Calculated properties

Ca2PaSi6 in P-3m1; PBEsol; magnetic moment per atom 0.00 μB/atom